At the transition-state theory on r2SCAN+rVV10 level, MoCl5 adsorbed on a full inhibitor layer of benzenethiol (bound by PhSH → C6H5* + S* + ½ H2; 2.0 per nm²) on clean Mo(110) (1.54 nm² cell, gas at 10 Pa) (remark: not checked against measurements; with estimated vibrations) shows a log10(θ) at adsorption-desorption equilibrium for the intact molecule, 400 °C, reactions ignored of 0.0. According to transition-state theory on rev-vdW-DF2//r2SCAN+rVV10, NH3 adsorbed on a full inhibitor layer of acetylacetone (enol) (bound by Hacac → C5H7O2* + ½ H2; 2.5 per nm²) on clean Ru(0001) (1.57 nm² cell, gas at 10 Pa) (remark: r2SCAN+rVV10 missed its lab check on layers' densities and losses) has a log10(θ) at adsorption-desorption equilibrium for the intact molecule, 250 °C, reactions ignored of -7.3. According to transition-state theory on optB88-vdW//r2SCAN+rVV10, Mo(C6H6)2 adsorbed on a full inhibitor layer of bis(dimethylamino)dimethylsilane (bound by SiMe2(NMe2)2 + H* → SiC4H12N* + C2H7N; 2.1 per nm²) on amorphous SiO2 with 4.1 OH per 100 Å² of surface (1.45 nm² cell, gas at 10 Pa) (remark: not checked against measurements; a structure isn't fully relaxed; one patch of a glass that a learned potential made; the slab has a lower form; with estimated vibrations) has a log10(θ) at adsorption-desorption equilibrium for the intact molecule, 250 °C, reactions ignored of -3.7. According to transition-state theory on optB88-vdW//r2SCAN+rVV10, HfCl4 adsorbed on a full inhibitor layer of butylphosphonic acid (bound by BuPO3H2 + OH* → PC4H10O3* + H2O; 5.6 per nm²) on Cu2O(100) with 5.6×10¹⁴ cm⁻² bridging OH (copper native oxide model) (1.43 nm² cell, gas at 10 Pa) (remark: not checked against measurements; with estimated vibrations) has a log10(θ) at adsorption-desorption equilibrium for the intact molecule, 250 °C, reactions ignored of -9.4. At the transition-state theory on optB88-vdW//r2SCAN+rVV10 level, (cyclopentadienyl)tris(dimethylamido)hafnium adsorbed on a full inhibitor layer of methanesulfonic acid (bound by MeSO3H → CH3SO3* + ½ H2; 5.4 per nm²) on clean Cu(111) (1.48 nm² cell, gas at 10 Pa) (remark: not checked against measurements; the reference layer relaxed to a lower form; with estimated vibrations) shows a log10(θ) at adsorption-desorption equilibrium for the intact molecule, 250 °C, reactions ignored of -7.1. At the transition-state theory on ωB97M-V//r2SCAN+rVV10 level, bis(ethylcyclopentadienyl)ruthenium adsorbed on OH/NH-covered β-Si3N4(0001), with 6.0 OH nm⁻² and 6.0 NH nm⁻² (1.50 nm² cell, gas at 10 Pa) (remark: not checked against measurements; the slab has a lower form) shows a log10(θ) at adsorption-desorption equilibrium for the intact molecule, 250 °C, reactions ignored of -5.4. According to transition-state theory on optB88-vdW//r2SCAN+rVV10, MoO2Cl2 adsorbed on a full inhibitor layer of 1-octanethiol (bound by OctSH + OH* → C8H17S* + H2O; 4.5 per nm²) on amorphous Al2O3 with 7.2 OH per 100 Å² of surface (1.11 nm² cell, gas at 10 Pa) (remark: not checked against measurements; one patch of a glass that a learned potential made; the slab has a lower form; with estimated vibrations) has a log10(θ) at adsorption-desorption equilibrium for the intact molecule, 400 °C, reactions ignored of -9.5. At the transition-state theory on r2SCAN+rVV10 level, Mo(CO)6 adsorbed on a full inhibitor layer of ethanethiol (bound by EtSH → C2H5S* + ½ H2; 6.1 per nm²), less one molecule per cell, on clean W(110) (1.48 nm² cell, gas at 10 Pa) (remark: not checked against measurements; with estimated vibrations) shows a log10(θ) at adsorption-desorption equilibrium for the intact molecule, 250 °C, reactions ignored of -8.7. According to transition-state theory on r2SCAN+rVV10, MoCl5 adsorbed on a full inhibitor layer of 3-hexyne (bound by hexyne + H* → C6H11*; 2.5 per nm²), less one molecule per cell, on amorphous HfO2 with 6.7 OH per 100 Å² of surface (1.19 nm² cell, gas at 10 Pa) (remark: not checked against measurements; one patch of a glass that a learned potential made; with estimated vibrations) has a log10(θ) at adsorption-desorption equilibrium for the intact molecule, 400 °C, reactions ignored of -1.9. According to transition-state theory on optB88-vdW//r2SCAN+rVV10, (2,4-dimethylpentadienyl)(ethylcyclopentadienyl)ruthenium adsorbed on a full inhibitor layer of butanethiol (bound by BuSH → C4H9S* + ½ H2; 5.6 per nm²) on clean TiN(100) surface (1.78 nm² cell, gas at 10 Pa) (remark: not checked against measurements; the reference layer relaxed to a lower form; with estimated vibrations) has a log10(θ) at adsorption-desorption equilibrium for the intact molecule, 250 °C, reactions ignored of -9.9.